Calculated properties

We ran MACE-MPA-0 (machine-learned potential) on CdCr2Te4 (space group Fd-3m) and found that its formation energy is -0.29 eV/atom.
When GeSi5 (space group P2/c) (+1% biaxial strain in the (001) plane) is calculated with PBEsol, the theoretical band gap is 0.28 eV.
When Ir4Ta4CaBa3 (space group I4mm) (+1.6% uniaxial strain along [100]) is calculated with PET-OMat-S (machine-learned potential), the V/N is 27.7 Å³/atom.
When MoZrSi2C4 (space group P3m1) (P3m1 order with 20% unlike pairs) is calculated with PBEsol+DMFT, the largest local d moment surviving at long times in the paramagnet is 0.111 Bohr magnetons, the largest instantaneous d-shell magnetic moment is 1.732 Bohr magnetons and the quasiparticle mass enhancement factor m*/mb is 1.057.
When Pt4SiGe3 (space group Pm) (+2% biaxial strain in the (100) plane, other dimensions held) is calculated with r2SCAN, the density of states within about 0.2 eV of the Fermi energy is 0.264 states/eV per atom, the E_strain is 13.29 meV atom⁻¹ and the average in-plane stress (tensile positive) is 6.351 GPa.
We ran PET-OMat-S (machine-learned potential) on Cu2Ti2GeSiSb2 (space group P-4m2) and found that its Hill shear modulus is 37.97 GPa, its Young's modulus (Voigt–Reuss–Hill average) is 100.7 GPa, its C11 is 145.2 GPa, its C12 is 99.73 GPa, its C13 is 75.51 GPa and its C33 is 103.1 GPa.
When HfPt2NiGe2 (space group P-4m2) is calculated with LDA (remark: doubtful: it includes the strain energy of another functional's geometry), the formation energy is -0.47 eV/atom.
We ran LDA on FeCoMnNi (space group P2/m) (remark: not the ground state; doubtful: it includes the strain energy of another functional's geometry) and found that its formation energy is 0.03 eV/atom.
When Ti4CoCu3 (space group Pmm2) is calculated with r2SCAN, the formation energy is -0.10 eV/atom.
We ran r2SCAN+rVV10 on PbTiSr3O7 (space group I4mm) and found that its electron effective mass m* is 0.50 m_e.
We ran GAM on TlAg2KSe2 (space group P-3m1) and found that its Hill shear modulus is 11.61 GPa, its Young's modulus (Voigt–Reuss–Hill average) is 29.87 GPa, its C11 is 55.30 GPa, its C12 is 25.96 GPa and its C13 is 11.00 GPa.
We ran GLLB-SC on IrTe6Br3 (space group R-3c) and found that its mh* (harmonic average over directions) is 0.653 m_e.
We ran r2SCAN+D3(BJ) on monosilane (space group C2/c) (at 6 GPa) and found that its strong optical absorption onset E_onset at 10 μm⁻¹ is 6.485 eV, its optical reflectance for 589 nm light is 9.940 %, its index of refraction at 589 nm is 1.921, its absorption index k at 589 nm is 0.000, its index of refraction at 193 nm is 2.788 and its absorption index k at 193 nm is 0.126.
When Cs2UO4 (space group I4/mmm) (+2.25% biaxial strain in the (001) plane) is calculated with r2SCAN+D3(BJ) (remark: without LO-TO splitting), the highest phonon wavenumber at q = 0 (without LO–TO splitting) is 691 cm^-1.
We ran PBEsol on ZnSi5 (space group Cmmm) and found that its lowest zone-center optical phonon frequency (negative if imaginary) is -102.1 cm^-1.
When GdAgO2 (space group R-3m) is calculated with HSE06, the theoretical band gap is 3.74 eV.
We ran HSE06 on ZnCd3SSe3 (space group P3m1) (+1.5% uniaxial strain along [1-100]) and found that its theoretical minimum direct band gap is 1.535 eV, its E_strain is 0.746 meV atom⁻¹ and its σ (uniaxial, tension positive) is 0.687 GPa.
We ran r2SCAN on chromium mononitride (space group P63/mmc) (-3% uniaxial strain along [1-100], other dimensions held) and found that its average distance from each atom to its closest neighbor is 1.978 angstrom, its d_min(Cr–first shell) is 1.972 angstrom and its longest Cr–neighbour distance in the first coordination sphere is 2.010 angstrom.
When ZrMoV2N4 (space group P-6m2) is calculated with LDA (remark: doubtful: it includes the strain energy of another functional's geometry), the formation energy is -1.36 eV/atom.
When SnRhTe (space group P21/c) (-3% biaxial strain in the (010) plane) is calculated with HSE06, the theoretical band gap is 0.44 eV.
When SnLa4SbTe2 (space group P2/m) is calculated with r2SCAN+SOC, the formation energy is -1.59 eV/atom.
When Ni5Co (space group P2/m) (+0.5% biaxial strain in the (100) plane) is calculated with SOGGA11, the magnetic moment per atom is 0.82 μB per atom.
We ran r2SCAN on PtCoMnMg (space group P-42m) and found that its V/N is 14.1 Å³/atom.
We ran rev-vdW-DF2 on NbZnI4 (space group C2/m) and found that its density of states within about 0.2 eV of the Fermi energy is 0.719 states/eV per atom.